{"compound": "carbon substituting for oxygen together with added fluorine near the amorphous Al2O3/amorphous InGaZnO4 interface", "system": "2.8 Å from interface 1 on the amorphous InGaZnO4 side", "method": "HSE06", "remark": "one site in one model; includes a wider rearrangement of the stack; an unsure charge correction; not checked against measurements", "F binding energy with E_F at the valence band edge of a-InGaZnO4 (free-atom reference, positive = bound) [eV]": 1.69, "E_bind of F (isolated-atom reference, positive = stable against loss of the atom), E_F at mid-gap of amorphous InGaZnO4 [eV]": 3.00, "energy released on binding a free F atom, with the Fermi level at the conduction-band minimum of amorphous InGaZnO4 [eV]": 4.42}
{"compound": "C interface diffusion at the Cu(111) ∥ Ru(0001) CSL interface", "system": "13:12 lattice match, 16.1° rotation, strains of -2.7% and -2.7% in Ru", "method": "r2SCAN", "remark": "this method missed its lab check; an idealized interface; metastable, as the host can rebuild around the defect", "solute segregation energy from the preferred site in bulk copper (negative for binding) [eV]": -2.00}
{"compound": "hydroxylated monoclinic ZrO2(001), with 7.5 bridging OH per nm²", "system": "surface Zr atom (bonded to 6 O, and to N of the adsorbate; 1.0 Å below the adsorbate-free surface's top heavy atom) beside the adsorbed product of the step O-H* + ZrCp(NMe2)3 → O-Zr(C5H5)(NMe2)2* + HNMe2, coverage 0.93 per nm²", "method": "r²SCAN+rVV10", "remark": "the product may have lower forms", "d_min(Zr–O) [Å]": 2.03, "maximum bond distance r_max(Zr–O) [Å]": 2.46, "bond length between surface Zr and adsorbate N [Å]": 2.49}
{"compound": "initially bare CoSi2(111), ending in a Si-Co-Si trilayer, after adsorbing 3.6 N per nm²", "system": "reaction 1/2 N2(g) → N(surface), 1.10 nm² cell", "method": "RPBE//r²SCAN+rVV10", "remark": "not checked against measurements; a rebuilt layer, which a real surface needn't reach; this coverage is unstable against its neighbours, or a lower structure was missed", "avg. reaction energy, zero to current coverage [eV]": 0.15, "mean reaction energy between 0.9 nm⁻² and this coverage [eV]": 0.07}
{"compound": "surface reaction SiH4* → SiH3* + H* on CsCl-type RuSi (110), Ru/Si-terminated, carrying 13.4 O per nm² beforehand", "system": "slab area 0.97 × 10⁻¹⁴ cm² per cell", "method": "harmonic transition-state theory on RPBE//rev-vdW-DF2", "remark": "the surface itself rearranges; the layer rearranges into a lower form than its reference; it may split as it lands; the layer has a lower arrangement that the search missed; counts from the reactant's rearranged layer; the top may be too high, as its layer is in a higher form than the reactant's; may include a further rebuilding of the surface; DFT didn't follow the whole path; an earlier saddle may be higher; the reactant is unbound in this method, so this means little", "log10 of the rate constant of the forward reaction in s⁻¹ at 200 °C": 0.5, "log10 of the rate constant of the forward reaction in s⁻¹ at 300 °C": 2.3, "log10 of the rate constant of the forward reaction in s⁻¹ at 400 °C": 3.5}
{"compound": "pristine (111) facet of Ni", "system": "ordered monolayer of the thiol C10H5F17S (R-SH → RS* + ½ H2, R = 1H,1H,2H,2H-perfluorodecyl), surface density 2.4 molecules per nm², 1 in each cell", "method": "BEEF-vdW on rev-vdW-DF2 geometries", "remark": "not checked against measurements; uncertain by about 0.2 μB", "FM slab spin moment difference, coated minus uncoated [μB per molecule]": -0.7}
{"compound": "a single Hf adatom at an A step (with a square microfacet) of Hf(0001)", "method": "transition-state theory on RPBE with PBEsol's prefactor", "remark": "the same calculation in r2SCAN+rVV10 missed its lab check on barriers; the slab's magnetism may be an artefact; only a scale, as the barrier is under 3 kT", "terrace site-to-site jump frequency per path at 25 °C [s⁻¹]": 6.8e+11, "terrace site-to-site jump frequency per path at 100 °C [s⁻¹]": 7.4e+11, "terrace site-to-site jump frequency per path at 250 °C [s⁻¹]": 8.1e+11, "terrace site-to-site jump frequency per path at 400 °C [s⁻¹]": 8.5e+11}
{"compound": "monoclinic HfO2", "system": "complex formed by Ba substituting for Hf and F substituting for O, charge 0, spin 1/2, on the O site with 3 Hf at a mean 2.08 Å, about C1 symmetry, nucleus: Ba with 1 F at 2.40 Å and 7 O at 2.40 to 3.25 Å, part of the defect, 4.43 Å from the atom with the most spin", "method": "DD-PBE0 on HSE06 geometries", "remark": "this charge is never the stable one", "quadrupole coupling constant eQV_zz/h of ¹³⁷Ba [MHz]": -114, "local spin population from Voronoi analysis [electrons]": 0.023}
{"compound": "Rh(acac)(cod) adsorbed on Rh(111) precovered with 5.1 O per nm²", "system": "1.57 nm² cell, acac: acetylacetonate, cod: 1,5-cyclooctadiene", "method": "rev-vdW-DF2", "nearest-neighbour distance from adsorbate Rh to surface Rh [Å]": 2.90, "minimum bond length from adsorbed-species carbon to surface rhodium [Å]": 2.18, "minimum bond length from adsorbed-species oxygen to surface rhodium [Å]": 2.08, "longest C-C bond length in the adsorbate [Å]": 1.54, "longest rhodium-oxygen bond length in the adsorbate [Å]": 2.22, "carbon–oxygen bond length in the adsorbate [Å]": 1.36}
{"compound": "wurtzite-structure ZnS with 16.7% of its cation sites occupied by Ca", "system": "zero external stress, single Zn40Ca8S48 SQS cell, concerted ferroelectric switching via layered hexagonal geometry", "method": "r²SCAN+rVV10", "mean anion displacement relative to the cations [Å]": 1.473, "effective charge of an anion over its travel [e]": -2.00}
{"compound": "elementary step CHC(O)CC(O)O* + O* → CC(O)CC(O)O* + OH* on Ir(100)", "method": "harmonic transition-state theory on RPBE//rev-vdW-DF2", "remark": "a lower minimum lies just before the saddle", "base-10 logarithm of the per-site forward rate constant in s⁻¹ at 200 °C and unit coverages": 6.0, "base-10 logarithm of the per-site forward rate constant in s⁻¹ at 300 °C and unit coverages": 7.2, "base-10 logarithm of the per-site forward rate constant in s⁻¹ at 400 °C and unit coverages": 8.1}
{"compound": "gas-phase reaction HfCp2Cl2 + SiH(OSiH3)3 → HfHCpCl2 + Si(OSiH3)3(cyclo[CHCHCHCHCH])", "system": "second reactant: a molecular model of a hydride; surface modeled: silica", "method": "r²SCAN-D4//ωB97X-D3(BJ)", "remark": "not checked against measurements", "ΔH‡ (298 K, singlet path, vs. separated reactants) [kJ mol⁻¹]": 149.1}
{"compound": "MgO", "space_group": "Fm-3m", "system": "Li on Mg's site next to interstitial H, charge -1, spin 1/2, about C3v symmetry, nucleus: Mg with 1 H at 1.97 Å and 6 O at 2.10 to 2.14 Å, 1.97 Å from the atom with the most spin, mean of 3 alike", "method": "r²SCAN on HSE06 geometries", "remark": "this charge is never the stable one", "magnesium-25 quadrupole coupling constant eQV_zz/h [MHz]": 0.91, "local spin population from Voronoi analysis [electrons]": -0.001}
{"compound": "Mg-Sn codoped zincblende GaN with 12.5% and 12.5% of the cations replaced, respectively", "system": "fully relaxed, single Ga36Mg6Sn6N48 SQS", "method": "r²SCAN+rVV10", "remark": "not checked against measurements", "relative energy (wurtzite phase = 0) [meV per formula unit]": -1.6}
{"compound": "F-terminated Si(110) with one F per top-layer Si atom", "system": "etch step Br(g) → Br (on its neighbour Si), with the surface's Si-Si parted (the first reaction of Br• near the Si-Si chain bond of (*Si)(*SiF)2SiF), periodic surface cell, 1.25 nm² in area", "method": "r²SCAN+rVV10", "remark": "not checked against measurements; without the halogen atom's spin-orbit coupling", "reaction energy relative to the separated reactants [eV]": -1.30}
{"compound": "Si vacancy near the interface of HfO2/SiO2 on Si0.75Ge0.25(001) pseudomorphically strained to Si", "system": "interface 4 (lower Si0.75Ge0.25 (001) vs SiO2), 1.6 Å into Si0.75Ge0.25, site with 4 Si bonds", "method": "HSE06", "remark": "one site in one model; the defect moves or rebonds away from this site", "net spin magnetic moment in charge state +2 [μ_B]": 0.00, "minimum Si–Si distance across the vacancy (q = +2) [Å]": 2.98}